Calculations on Ti<sub>3</sub>Al in I4/mmm, no. 139 with HISS yield a calculated band gap of 0.00 eV. When Ti3Al (P63/mmc) is measured, the band gap is 0 eV (metallic, no gap). With DFT (r2SCAN), we obtain for GeSn2C3 in P3m1 (remark: without LO-TO splitting) a maximum zone-center phonon frequency (no LO-TO splitting) of 741 cm^-1. With optPBE-vdW, we obtain for CaMg<sub>2</sub>Ag<sub>3</sub> in P4/mmm, no. 123 a N(E) within ~0.2 eV of E<sub>F</sub> of 0.398 states/eV per atom. With optPBE-vdW, we obtain for Sr4SbBiO in I4mm an atomic volume of 31.8 Å³ per atom.